{"formula": "tetragonal Ga3 Pt1 Ru2", "sg": "P4/mmm", "case": "(101) surface plane, film thickness 8.6 Å", "xc": "r²SCAN+rVV10+SOC", "E_surf [J/m²]": 2.42}
{"formula": "hexagonal Al1 In1 Sc1", "sg": "P-6m2", "case": "(11-20) surface plane, film thickness 9.3 Å", "xc": "PBEsol", "remark": "doubtful", "average DOS within approximately ±0.2 eV of the Fermi level [states/eV per atom]": 0.637}
{"formula": "orthorhombic Co1 I1 Te1", "sg": "Pmmn", "case": "two-dimensional crystal, 2-layer", "xc": "rVV10", "cleavage energy E_cl [J/m²]": 0.42}
{"formula": "epsilon-FeSi-type NiSi", "case": "(001) surface plane, film thickness 11.2 Å", "xc": "MACE-MPA-0 (machine-learned potential)", "E_surf [J/m²]": 1.24}
{"formula": "hexagonal Ag1 S2 Ta1", "sg": "P6_3/mmc", "case": "(10-10) surface plane, film thickness 11.4 Å", "xc": "r²SCAN+D3(BJ)-ATM", "remark": "doubtful: it includes the strain energy of another functional's geometry", "E_surf [J/m²]": 1.22}
{"formula": "monoclinic Ga3 Ge1 Y5", "sg": "Cm", "xc": "optB88-vdW", "average DOS within approximately ±0.4 eV of the Fermi level [states/eV per atom]": 0.745}
{"formula": "In2 La1 Pd1", "case": "film, in (001) orientation,, ca. 11 Å thick, outermost indium exchanged for zinc", "xc": "HSE06", "average DOS within approximately ±0.2 eV of the Fermi level [states/eV per atom]": 0.568}
{"formula": "rhombohedral F6 Pb1 Zn1", "sg": "R-3", "xc": "HISS+SOC", "computed E_g [eV]": 4.99}
{"formula": "delta-WN", "case": "F_N center, 25% F substitution", "xc": "vdW-DF3-opt1", "average DOS within approximately ±0.4 eV of the Fermi level [states/eV per atom]": 0.448}
{"formula": "rock-salt ThC", "sg": "Fm-3m", "case": "(001) surface, 10.6 Å film", "xc": "HSE06", "remark": "doubtful: it includes the strain energy of another functional's geometry", "E_surf [J/m²]": 0.87}
{"formula": "orthorhombic Cd1 O4 S1", "sg": "Cmcm", "case": "F_O center (2-fold site), 1 in every 24 substituted", "xc": "HSE06", "computed widest band gap in the vicinity of the Fermi level [eV]": 4.516, "computed occupied-unoccupied gap [eV]": 0.000}
{"formula": "HfTi2Ga2", "sg": "P4/mbm", "case": "(100) surface, 3.6 Å film", "xc": "r2SCAN", "average DOS within approximately ±0.2 eV of the Fermi level [states/eV per atom]": 1.334}
{"formula": "trigonal Mo2 S8 V1 W1", "sg": "P3m1", "case": "Br_S center (site 4 of 8), 1 in every 24 substituted", "xc": "rVV10", "average DOS within approximately ±0.4 eV of the Fermi level [states/eV per atom]": 0.182, "spin polarisation of the electronic states near the Fermi level [%]": -20.36, "cell spin magnetic moment [μB]": 1.31, "maximum local spin moment [μB]": 0.393}
{"formula": "rhombohedral Ca2 Cl2 S1", "sg": "R-3m", "case": "Se_S center, 1 in every 7 substituted", "xc": "DD-RSH-CAM", "computed widest band gap in the vicinity of the Fermi level [eV]": 6.064, "computed occupied-unoccupied gap [eV]": 6.064}
{"formula": "orthorhombic Ba2 Cu1 Ga7", "sg": "Cmm2", "case": "Sn_Ga center (site 1 of 5), 1 in every 21 substituted", "xc": "HSE06", "remark": "doubtful", "average DOS within approximately ±0.4 eV of the Fermi level [states/eV per atom]": 0.289}
{"formula": "Pt2CoNi3Cu2Ru8", "sg": "I4mm", "xc": "PBEsol", "V/N [A^3/atom]": 12.6}
{"formula": "hexagonal As1 Hf1 P1 Zr1", "sg": "P-6m2", "case": "Cl_P center, 1 in every 8 substituted", "xc": "r2SCAN", "cell length a [Å]": 3.753, "cell length c [Å]": 12.57, "average distance from the dopant site to its 6 nearest neighbors [Å]": 2.713, "volume change per atom [%]": 0.379}
{"formula": "monoclinic Ga2S3", "xc": "HSE06", "computed E_g [eV]": 3.01, "experiment": "band gap 2.8 eV"}
{"formula": "Ta2MoSe4Te2", "sg": "P3m1", "case": "neutral Se vacancy (site 1 of 4), 36-atom cell", "xc": "r²SCAN+rVV10", "remark": "doubtful: the cells may differ in a second way, such as a distortion that only some of them made, so their differences needn't come from the stated change", "average DOS within approximately ±0.4 eV of the Fermi level [states/eV per atom]": 0.403}
{"formula": "Pd3NiSi4", "sg": "Pm", "xc": "r²SCAN+rVV10", "average DOS within approximately ±0.4 eV of the Fermi level [states/eV per atom]": 0.281}
{"formula": "monoclinic Hf1 N7 Zr6", "sg": "C2/m", "case": "neutral V_N center (site 4 of 4), supercell size: 28 atoms", "xc": "r2SCAN", "average DOS within approximately ±0.4 eV of the Fermi level [states/eV per atom]": 0.324}
{"formula": "Ti4Al3", "case": "(0001) film, about 11 Å thick, with In for the outermost Al", "xc": "r2SCAN", "spin polarisation of the electronic states near the Fermi level [%]": 0.99, "maximum local spin moment [μB]": 1.197}
{"formula": "Nb3B2", "sg": "P4/mbm", "case": "Sn substituting for Nb (6-fold site), 1 in 18", "xc": "HSE06", "substitutional energy [eV]": 4.33}
{"formula": "tetragonal Ca2 Ga1 Ge4 Pd3", "sg": "P-4m2", "xc": "PBEsol", "average DOS within approximately ±0.4 eV of the Fermi level [states/eV per atom]": 0.386}